Computed values

Crystal & Symmetry & Method & Result \\
\hline
orthorhombic La$_{4}$ZnTe$_{3}$ & Cmmm & r2SCAN+rVV10 & mean atoms-in-molecules (AIM) charge on La 1.46 e; mean atoms-in-molecules (AIM) charge on Zn -1.61 e; mean atoms-in-molecules (AIM) charge on Te -1.41 e \\
La7Sn & Fm-3m & r²SCAN & mean atoms-in-molecules (AIM) charge on La 0.27 e; mean atoms-in-molecules (AIM) charge on Sn -1.87 e \\